At the LAK on r2SCAN geometries level, an O atom (bonded to 1 In, 2 Ga and 1 Zn; 2.52 Å from the defect) at interstitial H (charge +1; as a hydroxyl; nearest metals Ga at 2.4 Å, In at 2.5 Å, Ga at 2.5 Å, Zn at 2.6 Å and Ga at 2.9 Å) in amorphous In-Ga-Zn-O (In:Ga:Zn = 2:2:1) (remark: such values missed their lab check; a learned potential made the glass) shows a ¹⁷O quadrupole coupling constant (C_Q) of -3.08 MHz.
At the r²SCAN level, an O atom (bonded to 4 In at 2.07 to 2.33 Å) in amorphous In2O3 (sample 1, generated by quenching, no defect introduced) (remark: such values missed their lab check; a learned potential made the glass) shows a ¹⁷O quadrupole coupling constant (C_Q) of -2.05 MHz and an EFG asymmetry parameter η of 0.55.
At the LAK on r2SCAN geometries level, an O atom (bonded to 1 In, 1 Ga and 2 Zn; 3.83 Å from the defect) at an O vacancy holding one H (charge -1; as H on metal; the missing O was bonded to 2 In, 1 Ga and 1 Zn; nearest metals In at 2.1 Å, Zn at 2.1 Å, Ga at 2.1 Å, In at 2.2 Å and Zn at 3.3 Å) in amorphous In-Ga-Zn-O (In:Ga:Zn = 2:1:3) (remark: such values missed their lab check; a learned potential made the glass; metals trap two of the electrons, and in HSE06 such forms are almost never as stable as charge +1; includes a lasting rearrangement of the glass) shows a ¹⁷O quadrupole coupling constant (C_Q) of 3.36 MHz.
According to HSE06 on r2SCAN geometries, an O atom (bonded to 2 In and 1 Ga; to 3 In and 1 Ga without the defect; 2.41 Å from the defect) at an O vacancy (charge +2; the missing O was bonded to 2 In and 1 Ga; nearest metals Ga at 2.5 Å, In at 2.5 Å, In at 2.6 Å, Ga at 2.7 Å and In at 3.4 Å) in amorphous In-Ga oxide (In:Ga = 1:1) (remark: such values missed their lab check; a learned potential made the glass) has a ¹⁷O quadrupole coupling constant (C_Q) of 5.44 MHz.
At the HSE06 on r2SCAN geometries level, an O atom (bonded to 1 In, 1 Ga and 1 Zn; 3.82 Å from the defect) at an O vacancy (charge +2; the missing O was bonded to 2 Ga and 1 Zn; nearest metals Zn at 1.6 Å, Ga at 2.4 Å, Ga at 2.7 Å, Zn at 3.5 Å and Ga at 3.5 Å) in amorphous In-Ga-Zn-O (In:Ga:Zn = 2:3:1) (remark: such values missed their lab check; a learned potential made the glass) shows a ¹⁷O quadrupole coupling constant (C_Q) of 4.00 MHz.
According to HSE06 on r2SCAN geometries, an O atom (bonded to 3 In at 2.07 to 2.15 Å) in a-InGaO (In:Ga = 3:1) (sample 4, generated by quenching, no defect introduced) (remark: such values missed their lab check; a learned potential made the glass) has a ¹⁷O quadrupole coupling constant (C_Q) of 5.24 MHz.
According to HSE06 on r2SCAN geometries, an O atom (bonded to 1 In and 3 Zn; 3.44 Å from the defect) at an O vacancy holding one H (charge -1; as H on metal; the missing O was bonded to 4 Zn; nearest metals Zn at 1.1 Å, Zn at 1.6 Å, Zn at 2.2 Å, Zn at 3.2 Å and Zn at 3.3 Å) in amorphous In-Ga-Zn-O (In:Ga:Zn = 1:1:4) (remark: such values missed their lab check; a learned potential made the glass; metals trap two of the electrons, and in HSE06 such forms are almost never as stable as charge +1; includes a lasting rearrangement of the glass) has a ¹⁷O quadrupole coupling constant (C_Q) of 2.74 MHz.
According to LAK on r2SCAN geometries, an O atom (bonded to 1 In, 1 Ga and 1 Zn at 1.84 to 2.10 Å) in low-density a-InGaZnO4 (ρ = 5.53 g/cm³) (sample 3, generated by quenching, no defect introduced) (remark: such values missed their lab check; a learned potential made the glass) has a ¹⁷O quadrupole coupling constant (C_Q) of 5.05 MHz.
At the LAK on r2SCAN geometries level, an O atom (bonded to 4 Zn; 2.94 Å from the defect) at an O vacancy holding one H (charge +1; as H on metal; the missing O was bonded to 4 Zn; nearest metals Zn at 1.7 Å, Zn at 2.1 Å, Zn at 2.8 Å, Zn at 3.2 Å and Zn at 3.6 Å) in a-GaZnO (Ga:Zn = 1:5) (remark: such values missed their lab check; a learned potential made the glass; includes a lasting rearrangement of the glass) shows a ¹⁷O quadrupole coupling constant (C_Q) of -1.90 MHz.
According to r2SCAN with semicore states, an O atom (bonded to 3 In and 1 Zn at 2.04 to 2.19 Å) in amorphous In-Ga-Zn-O (In:Ga:Zn = 4:1:1) (sample 1, generated by quenching, no defect introduced) (remark: such values missed their lab check; a learned potential made the glass) has a ¹⁷O quadrupole coupling constant (C_Q) of -2.05 MHz.
At the r2SCAN with semicore states level, an O atom (bonded to 1 In and 3 Zn at 1.92 to 2.35 Å) in a-InZnO (In:Zn = 1:1) (sample 2, generated by quenching, no defect introduced) (remark: such values missed their lab check; a learned potential made the glass) shows a ¹⁷O quadrupole coupling constant (C_Q) of 3.79 MHz.
At the LAK on r2SCAN geometries level, an O atom (bonded to 1 Ga and 2 Zn; 2.57 Å from the defect) at an O vacancy (charge 0; the missing O was bonded to 2 Ga and 2 Zn; nearest metals Ga at 1.4 Å, Ga at 1.6 Å, Zn at 2.3 Å, Zn at 2.8 Å and Zn at 2.9 Å) in a-GaZnO (Ga:Zn = 1:1) (remark: such values missed their lab check; a learned potential made the glass) shows a ¹⁷O quadrupole coupling constant (C_Q) of 5.08 MHz.
According to r²SCAN, an O atom (bonded to 1 In and 2 Zn; 2.22 Å from the defect) at an O vacancy (charge +2; the missing O was bonded to 2 In and 2 Ga; nearest metals Ga at 2.3 Å, In at 2.3 Å, Ga at 2.6 Å, In at 2.6 Å and In at 3.4 Å) in amorphous In-Ga-Zn oxide (In:Ga:Zn = 4:2:3) (remark: such values missed their lab check; a learned potential made the glass; the sign means little, as η is near 1) has a ¹⁷O quadrupole coupling constant (C_Q) of 4.28 MHz and an EFG asymmetry parameter η of 1.
According to LAK on r2SCAN geometries, an O atom (bonded to 3 In; 3.95 Å from the defect) at interstitial H (charge -1; as a hydroxyl; nearest metals In at 2.4 Å, In at 2.5 Å, In at 2.6 Å, Ga at 2.8 Å and In at 3.1 Å) in a-InGaO (In:Ga = 2:1) (remark: such values missed their lab check; a learned potential made the glass; the structure isn't a minimum in HSE06; it may ionize in a larger cell; metals trap two of the electrons, and in HSE06 such forms are almost never as stable as charge +1) has a ¹⁷O quadrupole coupling constant (C_Q) of 3.43 MHz.
According to HSE06 on r2SCAN geometries, an O atom (bonded to 1 In, 1 Ga and 1 Zn at 1.81 to 2.17 Å) in amorphous In-Ga-Zn-O (In:Ga:Zn = 1:3:2) (sample 7, generated by quenching, no defect introduced) (remark: such values missed their lab check; a learned potential made the glass) has a ¹⁷O quadrupole coupling constant (C_Q) of 4.90 MHz.
At the HSE06 on r2SCAN geometries level, an O atom (bonded to 1 In and 3 Zn at 1.91 to 2.16 Å) (the 2nd highest in coupling of 3 such) in a-InZnO (In:Zn = 1:3) (sample 4, generated by quenching, no defect introduced) (remark: such values missed their lab check; a learned potential made the glass) shows a ¹⁷O quadrupole coupling constant (C_Q) of 1.45 MHz.